First-principles data

r2SCAN meta-GGA gives a tungsten substitutional on lanthanum (WLa) in cubic La2O3 (24d site, 6-fold O coordination, mean distance 2.45 Å) a W–O nearest-neighbour bond length for charge +3 of 1.90 Å, a magnitude of the W displacement from its lattice site for defect charge +3 of 0.04 Å, a W–O nearest-neighbour bond length for charge +2 of 1.91 Å, a magnitude of the W displacement from its lattice site for defect charge +2 of 0.01 Å, a W–O nearest-neighbour bond length for charge +1 of 1.84 Å and a magnitude of the W displacement from its lattice site for defect charge +1 of 0.78 Å. HSE06 hybrid DFT predicts that a tungsten substitutional on germanium (WGe) in argutite (GeO2) has a W–O nearest-neighbour bond length for charge +2 of 1.89 Å, a magnitude of the W displacement from its lattice site for defect charge +2 of 0.00 Å, a W–O nearest-neighbour bond length for charge +1 of 1.93 Å and a magnitude of the W displacement from its lattice site for defect charge +1 of 0.00 Å.